Calculated properties

aqueous oxidation of the Si-Si bond of SiH-Si across the dimer of a nine-atom cage cut from Si(100) and capped with H (a cluster model of silicon) by HO2⁻, 3 extra explicit H2O, [etchant] = 1 M, multistep oxidation pathway by LC-ωPBE-D3(BJ)/SMD//B3LYP-D4 (remark: this method missed its lab check) -> Gibbs energy barrier at 25 °C (largest rise from the reactants or any minimum reached first) 69.0 kJ/mol, log10 of the Eyring rate per bond in s⁻¹ (25 °C, 1 mol/L of etchant) 0.7
aqueous cleavage of the Ge-H bond of GeH(GeH3)2-H (a cluster model of germanium) by OH⁻ with N(CH3)4⁺, direct mechanism with no adduct intermediate, 3 additional explicit waters, preformed etchant complex at 1 mol/L by LC-ωPBE-D3(BJ)/SMD//B3LYP-D4 (remark: this method missed its lab check; rough, as its top isn't a saddle; ωB97M-V's barriers for Ge and SiGe are far above those from measured etch rates) -> Gibbs energy barrier at 25 °C (largest rise from the reactants or any minimum reached first) 114.6 kJ/mol, log10 of the Eyring rate per bond in s⁻¹ (25 °C, 1 mol/L of preassociated etchant) -7.3
the aqueous cleavage of the Ge-Ge bond of GeH(OH)2-GeH3 (a cluster model of germanium) by OH⁻, 3 further explicit waters, etchant at 1 mol/L, associative path by LC-ωPBE-D3(BJ)/SMD//B3LYP-D4 (remark: this method missed its lab check; ωB97M-V's barriers for Ge and SiGe are far above those from measured etch rates) -> Gibbs energy barrier at 25 °C (largest rise from the reactants or any minimum reached first) 86.5 kJ/mol, log10 of the Eyring rate per bond in s⁻¹ (25 °C, 1 mol/L of etchant) -2.4
reaction of H3O⁺(aq) with the SiO2 model cluster Si(OH)2F-OSiH3 that hydrolyzes the Si–O bond, microsolvated by 2 extra waters, 1 mol/L etchant, associative route, not the most favorable path found by ωB97M-V/C-PCM//B3LYP-D4 (remark: this method missed its lab check; the vibrations don't confirm a saddle; probably too high, as the hydronium must stay beside the bond) -> Gibbs energy barrier at 25 °C (largest rise from the reactants or any minimum reached first) 88.4 kJ/mol
silicon nitride wet-etch step in which H2O cleaves the Si-N bond of the model cluster Si(NH2)(OH)2-NH2 in aqueous solution, 3 additional explicit water molecules, pure water, associative mechanism by ωB97M-V/SMD//B3LYP-D4 (remark: this method missed its lab check; ωB97M-V's Si-N barriers are far below those from measured etch rates) -> Gibbs energy barrier at 25 °C (largest rise from the reactants or any minimum reached first) 56.9 kJ/mol, log10 of the Eyring rate per bond in s⁻¹ (25 °C, in pure water) 2.8
Si–O bond cleavage in Si(OH)3-OSi(OH)3 (a cluster model of SiO2) by F⁻ in aqueous solution, 1 further explicit water, etchant at 1 mol/L, associative path by ωB97M-V/SMD//B3LYP-D4 (remark: this method missed its lab check; with so few waters the separated reactants lie too high, so the etchant seems too reactive) -> Gibbs energy barrier at 25 °C (largest rise from the reactants or any minimum reached first) 47.4 kJ/mol, log10 of the Eyring rate per bond in s⁻¹ (25 °C, 1 mol/L of etchant) 4.5
the aqueous cleavage of the Si-Si bond of Si(OH)3-SiH3 (a cluster model of silicon) by F⁻, 6 further explicit waters, etchant at 1 mol/L, associative path by r²SCAN-D4/SMD//B3LYP-D4 (remark: this method missed its lab check) -> Gibbs energy barrier at 25 °C (largest rise from the reactants or any minimum reached first) 49.0 kJ/mol, log10 of the Eyring rate per bond in s⁻¹ (25 °C, 1 mol/L of etchant) 4.2
the aqueous cleavage of the Ge-Ge bond of GeH2(GeH3)-GeH3 (a cluster model of germanium) by two HF, 3 further explicit waters, etchant at 1 mol/L, its parts already together, direct path with no adduct by ωB97M-V/C-PCM//B3LYP-D4 (remark: this method missed its lab check; ωB97M-V's barriers for Ge and SiGe are far above those from measured etch rates) -> Gibbs energy barrier at 25 °C (largest rise from the reactants or any minimum reached first) 179.9 kJ/mol, log10 of the Eyring rate per bond in s⁻¹ (25 °C, 1 mol/L of preassociated etchant) -18.7
splitting of Si(CH3)(OH)2–OSi(OH)3 (a cluster mimicking low-k organosilica) at the Si–O bond by HF2⁻ under aqueous conditions, extra explicit waters: 3, etchant: 1 M, mechanism: associative by ωB97M-V/C-PCM//B3LYP-D4 (remark: this method missed its lab check) -> Gibbs energy barrier at 25 °C (largest rise from the reactants or any minimum reached first) 47.9 kJ/mol, log10 of the Eyring rate per bond in s⁻¹ (25 °C, 1 mol/L of etchant) 4.4
aqueous cleavage of the Si-O bond of Si(CH3)-O at a corner of the cage Si4O6, whose other corners bear H (a cluster model of a low-k organosilicate) by F⁻, extra explicit waters: 3, etchant: 1 M, mechanism: associative by ωB97M-V/C-PCM//B3LYP-D4 (remark: this method missed its lab check) -> Gibbs energy barrier at 25 °C (largest rise from the reactants or any minimum reached first) 47.3 kJ/mol, log10 of the Eyring rate per bond in s⁻¹ (25 °C, 1 mol/L of etchant) 4.5
the aqueous cleavage of the Si-O bond of Si(OH)3-OGa(OH)2(H2O) (a cluster model of a silicate of Ga) by OH⁻, 3 further explicit waters, etchant at 1 mol/L, an alternative to the lowest path found, associative path by ωB97M-V/SMD//B3LYP-D4 (remark: this method missed its lab check; the metal has fewer neighbors than in many solids, so may react far more easily than its film; the metal may hold too few waters; forms with a further bridge, which can be much lower, were left out) -> Gibbs energy barrier at 25 °C (largest rise from the reactants or any minimum reached first) 106.8 kJ/mol
aqueous cleavage of the Ge-O bond of GeH3-OH by H2O2 (keeping its O-O bond), extra explicit waters: 3, etchant: 1 M, mechanism: associative by DLPNO-CCSD(T)/CBS//B3LYP-D4 plus ωB97M-V/SMD solvation (remark: this method missed its lab check) -> Gibbs energy barrier at 25 °C (largest rise from the reactants or any minimum reached first) 110.8 kJ/mol, log10 of the Eyring rate per bond in s⁻¹ (25 °C, 1 mol/L of etchant) -6.6